Simulation summary

r2SCAN+rVV10 run on Si(100)-(2×1):H with H–Si–Si–H dimers, Cl atom (in Cl3Ga; bonded to Ga, and to Si of the surface) of reacted GaCl3 (inserted into a surface Si-Si bond), coverage 0.85 per nm² (remark: other products may be lower) finished: bond length Cl-Ga = 2.56 Å, bond length Cl-Si (to the surface) = 2.13 Å, height above the adsorbate-free surface's top heavy atom = 2.0 Å
r2SCAN+rVV10 run on a-InGaZnO₄ (6.9 OH/nm²), Cl atom (bonded to Ga) of intact adsorbed GaCl3, coverage 0.86 per nm² (remark: one small patch, and a learned potential made the glass; the surface is metastable, as it has a lower form; at best metastable, as a reacted form is lower) finished: bond length Cl-Ga = 2.13 Å, height above the adsorbate-free surface's top heavy atom = 3.1 Å